{"compound": "LuBiO4", "space_group": "R-3m", "system": "NM calculation", "method": "r²SCAN+rVV10", "energy of formation [eV/atom]": -2.2}
{"compound": "Li2PbZnO4", "space_group": "I-4", "method": "r²SCAN", "energy of formation [eV/atom]": -1.6}
{"compound": "CsErSiS4", "space_group": "P2_12_12_1", "method": "r²SCAN+rVV10", "energy of formation [eV/atom]": -1.7}
{"compound": "Na3PO4", "space_group": "P21", "method": "r²SCAN", "energy of formation [eV/atom]": -2.4, "experiment": "Na3PO4 (P-421c): formation enthalpy -1924 kJ/mol"}
{"compound": "K2Ag3Ca3Br11", "space_group": "Cm", "method": "r²SCAN+rVV10", "energy of formation [eV/atom]": -1.6}
{"compound": "Ra2Ca2Bi2O", "space_group": "Imm2", "method": "r²SCAN+rVV10", "energy of formation [eV/atom]": -1.6}
{"compound": "CaAuAl", "space_group": "Pnma", "method": "GGA-PBE", "energy of formation [eV/atom]": -0.7}
{"compound": "AcCBr", "space_group": "C2/m", "method": "r²SCAN+rVV10", "energy of formation [eV/atom]": -1.3}
{"compound": "Ce2N2Te", "space_group": "C2/m", "method": "r²SCAN+rVV10", "energy of formation [eV/atom]": -1.8}
{"compound": "RbZn2(SeO3)2(OH)", "space_group": "P-1", "method": "r²SCAN", "energy of formation [eV/atom]": -1.3}
{"compound": "ZrPtSn", "space_group": "F-43m", "method": "r²SCAN+rVV10", "energy of formation [eV/atom]": -1.2}
{"compound": "K2ZnF4", "space_group": "Pbam", "method": "r²SCAN", "energy of formation [eV/atom]": -2.8}